{"formula": "VTaSe4(010) slab", "sg": "#65", "case": "film 8.9 angstroms in thickness", "xc": "PBEsol", "remark": "doubtful: it includes the strain energy of another functional's geometry", "surface formation energy [J/m^2]": 0.31}